Formula, Space group, System, Theory, Remark, Result
orthorhombic HgMn3STe3, "Amm2, orthorhombic", -, HSEsol, not the ground state, largest spin moment on one atom 4.515 μB
tetragonal MgCdPb2P4 (magnesium cadmium lead phosphide), "I-4, tetragonal", -, PBEsol, -, formation energy 0.02 eV/atom
B19 TiAu, "Pmma, orthorhombic", (001) in-plane biaxial strain of +1.5%, r2SCAN+rVV10, "doubtful: the average over energy may be far from the value at the Fermi level itself, and can even change the other way", density of states within about 0.2 eV of the Fermi level 0.752 states/eV per atom
tetragonal TaNbRh4Al6 intermetallic, "I4/mmm, tetragonal", -, HISS, -, density of states within about 0.4 eV of the Fermi level 0.252 states/eV per atom